{"compound": "Al₃As₅GaIn (11-20)", "space_group": "R3m", "system": "4.1 Å thick film", "method": "HSE06", "ionization potential [eV]": 5.89}
{"compound": "AlGa₄P₅ (11-20)", "space_group": "R3m", "system": "7.6 Å thick film", "method": "LDA", "ionization potential [eV]": 5.59}
{"compound": "SiGeO4", "space_group": "P21", "system": "(100) surface, 4.3 Å film", "method": "HSE06@PBE", "ionization potential [eV]": 9.66}
{"compound": "CdHgS₂ (11-20)", "space_group": "R3m", "system": "4.1 Å thick film", "method": "PBEsol", "ionization potential [eV]": 5.71}
{"compound": "GeSe", "system": "2D slab", "method": "MS2", "ionization potential [eV]": 4.28}
{"compound": "HgPbTe₂", "space_group": "R3m", "system": "2D slab, 2-layer", "method": "HSE06@PBE", "remark": "doubtful", "ionization potential [eV]": 5.42}
{"compound": "Li₂O (111)", "space_group": "Fm-3m", "system": "16.0 Å thick film", "method": "r2SCAN", "ionization potential [eV]": 4.14}
{"compound": "C (110)", "space_group": "Fd-3m", "system": "H-passivated thin film, t = 3.8 Å", "method": "PBE", "ionization potential [eV]": 3.86}
{"compound": "CuPt-ordered AsGa₂P (11-20)", "space_group": "R3m", "system": "5.8 Å thick film", "method": "HSE06@PBE", "ionization potential [eV]": 5.53}
{"compound": "Al₂AsP (010)", "space_group": "Cm", "system": "6.0 Å thick film", "method": "PBE0@PBE", "ionization potential [eV]": 6.24}
{"compound": "GaInS₃ (11-20)", "space_group": "R3c", "system": "9.5 Å thick film", "method": "optB88-vdW", "ionization potential [eV]": 6.68}
{"compound": "As₅Ga₂In₃ (11-20)", "space_group": "R3m", "system": "6.3 Å thick film", "method": "r2SCAN", "ionization potential [eV]": 5.19}
{"compound": "CaMg2Sb2", "space_group": "P-3m1", "system": "(10-11) surface, 10.6 Å film", "method": "PBE+D3", "ionization potential [eV]": 4.88}
{"compound": "CrGeTe₃", "space_group": "R-3", "system": "2D slab, 2-layer", "method": "HSE06", "ionization potential [eV]": 5.22}
{"compound": "Sc2O3", "space_group": "P-3m1", "system": "(0001) surface, 5.5 Å film", "method": "PBEsol", "ionization potential [eV]": 7.11}
{"compound": "AlBIn₂N₄ (100)", "space_group": "I-4", "system": "11.4 Å thick film", "method": "PBE0+D4", "ionization potential [eV]": 5.69}
{"compound": "Janus SSeSn", "space_group": "P3m1", "system": "2D slab, 5-layer", "method": "r2SCAN+rVV10", "remark": "doubtful", "ionization potential [eV]": 5.66}
{"compound": "Cl₂Cu₂P₂W", "system": "neutral P monovacancy in a sheet, 28-atom supercell", "method": "r2SCAN+rVV10", "remark": "doubtful", "ionization potential [eV]": 4.40}
{"compound": "CuGaS2", "space_group": "P3m1", "system": "(11-20) surface, 5.6 Å film", "method": "PBEsol", "ionization potential [eV]": 5.32}
{"compound": "AsGa₂Sb (11-20)", "space_group": "P3m1", "system": "10.6 Å thick film", "method": "r2SCAN", "ionization potential [eV]": 5.01}
{"compound": "Ag₂HgSiTe₄ (100)", "space_group": "I-42m", "system": "12.6 Å thick film", "method": "PBEsol", "ionization potential [eV]": 5.40}
{"compound": "AlIn₅N₆ (10-10)", "space_group": "P31m", "system": "5.3 Å thick film", "method": "HSE06@PBE", "ionization potential [eV]": 5.83}
{"compound": "CuPt-ordered GaAlAs2", "space_group": "R3m", "system": "(11-20) surface, 12.1 Å film", "method": "HSE06@PBE", "ionization potential [eV]": 5.49}
{"compound": "BiS₃Sb₃Te₃", "system": "neutral S monovacancy (next to 2 Bi and 1 Sb) in a sheet, 20-atom supercell", "method": "WC", "remark": "doubtful", "ionization potential [eV]": 4.86}